Calculated properties

LDA predicts that a neutral P-on-Ta antisite in TaNb3P4 in C2 (32-atom cell, from the pure elements) (remark: doubtful: it includes the strain energy of another functional's geometry) has a formation enthalpy of 4.17 eV. WC gives a (0001)-oriented surface of alpha-Co (14.1 Å film) a density of states within about 0.2 eV of the Fermi energy of 0.910 states/eV per atom, a spin polarization around the Fermi energy of -64.67 % and a highest spin moment of any atom of 1.746 μ_B. PBEsol predicts that a (100)-oriented surface of tetragonal Al$_2$NiNb in No. 119 (7.5 Å film) has an average nearest-neighbour interatomic distance of 2.509 Å, a z$_{max}$ − z$_{min}$ of the slab's atomic positions of 6.085 Å and a min. internuclear distance of 2.415 Å. PBEsol predicts that a slab model of the (010) surface of Cu$_2$Ni (about 7 Å thick, with Au for the outermost Cu) has a WF of 5.39 eV.